DFT results

compound & space group & theory & lowest Γ-point optical phonon frequency (PBEsol, negative if imaginary) [cm^-1] & highest Γ-point phonon frequency without LO-TO splitting (PBEsol) [cm^-1] & minimum phonon wavenumber over wave vectors that double the unit cell (DFT-PBEsol, negative when imaginary) [cm^-1] & PBEsol frequency of the most unstable phonon mode (negative, or 0 if no mode is unstable) [cm^-1] & maximum phonon frequency (PBEsol) [cm^-1] & average phonon wavenumber in GGA-PBEsol [cm^-1] \\
\hline
NaPtIr2O6 & No. 65 & PBEsol, harmonic & 97 & 734 & 50 & 0 & 738 & 376 \\